Simulation summary

With B2GP-PLYP-D3(BJ)//ωB97X-D3(BJ), we obtain for the gas-phase dissociative electron attachment e⁻ + ZnEt(OEt) → ZnEt⁻ + OEt (remark: not checked against measurements; a structure keeps a stray imaginary mode) a thermochemical threshold Eth(0 K) of 2.96 eV.

Calculations on Ta on Pb's site in PbZrO3 in Pbam (on the 4h site with 8 O neighbours at a mean 2.73 Å) with DD-RSH-CAM (remark: this charge state isn't settled) yield a d_min(Ta–O), q = +3 of 1.93 Å, a Δr(Ta) from the lattice site, q = +3 of 0.48 Å, a d_min(Ta–O), q = +1 of 1.93 Å and a Δr(Ta) from the lattice site, q = +1 of 1.46 Å.

Calculations on the gas-phase abstraction Ru(EtCp)2 + CH3 → Ru(cyclo[C(CHCH3)CHCHCHCH])(EtCp) + CH4 with ωB97X-D3(BJ) yield a ΔrS(298 K, 1 bar) of 9.4 J/(mol K) and a change in zero-point energy on reaction of 1.5 kJ/mol.

Calculations on a free-standing (100) film of 6 cation layers cut from polar orthorhombic (Pca21) Hf0.5Zr0.5O2 (polar axis c, Hf and Zr in alternate planes, with 2 HCl taken up on each face per 26 Å² cell) with r²SCAN+rVV10 (remark: not checked against measurements) yield an effective coordination number (ECoN) of cation layer 1 from the positive polar face of 6.4, an effective coordination number (ECoN) of cation layer 2 from the positive polar face of 6.6, an effective coordination number (ECoN) of cation layer 3 from the positive polar face of 6.7, an effective coordination number (ECoN) of cation layer 4 from the positive polar face of 6.7, an effective coordination number (ECoN) of cation layer 5 from the positive polar face of 6.7 and an effective coordination number (ECoN) of cation layer 6 from the positive polar face of 6.4.

With transition-state theory on rev-vdW-DF2//r²SCAN+rVV10, we obtain for Si2H6 adsorbed on H-terminated Si(110) (one H per top-layer Si atom) (A = 1.25 nm², P = 10 Pa) (remark: not checked against measurements) a base-10 logarithm of the equilibrium fractional coverage of the intact adsorbate at 250 °C, without reactions of -9.0.

Calculations on a Nᵢ-Al_Ga pair in wurtzite GaN (charge 0, spin 1/2, about C1 symmetry, nucleus: Ga with 4 N at 1.91 to 1.95 Å, 2.49 Å from the atom with the most spin) with PBEsol on HSE06 geometries yield a CQ(⁶⁹Ga) of 31.6 MHz and a spin-up minus spin-down electron count in the atom's Voronoi cell of 0.036 electrons.

With r²SCAN-D4//ωB97X-D3(BJ), we obtain for gaseous C6F12O (name: perfluoro(2-methyl-3-pentanone)) (remark: this method's mean absolute error is over its lab check's limit) a first vertical ionization energy of 10.90 eV and an EA (adiabatic) of 1.85 eV.

Calculations on the gas-phase dissociative ionization e⁻ + CuH(vtms) → CuH⁺ + SiMe3(vinyl) + 2 e⁻ (vtms: vinyltrimethylsilane) with ωB97M-V//ωB97X-D3(BJ) (remark: not checked against measurements) yield a thermochemical threshold Eth(0 K) of 10.56 eV.

Calculations on an adsorbed F atom on the W(110) surface (lowest-energy site at a coverage of 1.8 F/nm²) with rev-vdW-DF2 yield a F z-coordinate relative to the top atoms of the clean slab (positive towards vacuum) of 1.70 Å, a closest fluorine–tungsten contact distance of 2.16 Å and a Bader charge of the fluorine atom of -0.71 e.

With DFT (PBEsol), we obtain for surface V_Si on Hf₂Si(101) (CuAl₂ prototype, Hf/Si termination) (lowest-energy termination, no surface reconstruction) (remark: the same calculation in r2SCAN missed its lab check on pure metals' adatoms; this ideal face wouldn't be stable in equilibrium) a migration energy Em for motion along [1̄1̄1] of 2.33 eV, a diffusion activation energy Q = E_f + Em along [1̄1̄1], stoichiometric crystal at 300 °C of 3.70 eV, an Em (⊥ [1̄1̄1]) of 3.02 eV and an E_f + Em, diffusion ⊥ [1̄1̄1], stoichiometric, 300 °C of 4.38 eV.

With r²SCAN on HSE06 geometries, we obtain for a F_O-Cu_Zn pair in wurtzite ZnO (charge +1, spin 1/2, about Cs symmetry, nucleus: O with 1 Cu at 1.90 Å and 3 Zn at 1.99 to 2.00 Å, 1.9 Å from the atom with the most spin) a nuclear quadrupole coupling constant of ¹⁷O of -2.67 MHz and a spin-up minus spin-down electron count in the atom's Voronoi cell of 0.126 electrons.

With r²SCAN+rVV10, we obtain for the reaction O-H* + Ru(EtCp)2 → O-Ru(EtCp)* + EtCpH (Ru(EtCp)2 = bis(ethylcyclopentadienyl)ruthenium) at a full inhibitor layer of aniline (bound by aniline + OH* → C6H6N* + H2O; 2.3 per nm²) on hydroxylated m-ZrO₂(1̄11) with 4.5 bridging OH/nm² (slab cell with a surface area of 1.33 nm²) (remark: not checked against measurements; from a constrained structure, not a true saddle) an energy of the transition state with respect to the separated reactants of 1.02 eV, an activation barrier from the adsorbed state of 2.04 eV and an inhibitor-induced shift in transition-state energy (inhibited minus uninhibited surface, each at its best site) of 0.24 eV.

Calculations on a C atom (bonded to 3 Si at 1.81 to 1.85 Å; 1.6 Å from the defect's centre; 0.9 Å into the 4H-SiC from the interface at the C face (000-1) of 4H-SiC) at interstitial H (charge -1; 0.7 Å into the amorphous SiO2 from the interface at the C face (000-1) of 4H-SiC) in a stack of nitrided SiO2 on the polar faces of 4H-SiC with HSE06 ΔSCF (remark: atoms' shifts narrowly missed their lab check; one small model of the interface; the H stays a proton, with its electrons on the stack's own atoms) yield a C 1s CLS vs. the mean BE inside defect-free 4H-SiC of -1.40 eV.

Calculations on Cl transfer to the surface, SiCl₂OC(CH₃)(CHC(CH₃)(O))* → SiClOC(CH₃)(CHC(CH₃)(O))* + Cl*, on Ni/Si-terminated NiSi(111) with harmonic transition-state theory on RPBE//rev-vdW-DF2 (remark: the surface itself rearranges) yield a log10 of the forward rate coefficient in s⁻¹ at 200 °C of 5.5, a log10 of the forward rate coefficient in s⁻¹ at 300 °C of 6.8, a log10 of the forward rate coefficient in s⁻¹ at 400 °C of 7.7 and a log10 of the reverse rate constant in s⁻¹ at 300 °C, per site at unit coverages of 2.6.

With ωB97M-V//ωB97X-D3(BJ), we obtain for the gas-phase dissociative electron attachment e⁻ + As(vinyl) → As⁻ + C2H3 (remark: not checked against measurements) a thermochemical threshold Eth(0 K) of 2.08 eV.

With B2GP-PLYP-D3(BJ)//ωB97X-D3(BJ), we obtain for dissociative electron capture by gaseous NbO₂Cl to give NbO₂ + Cl⁻ (remark: not checked against measurements) a thermochemical threshold Eth(0 K) of 1.18 eV.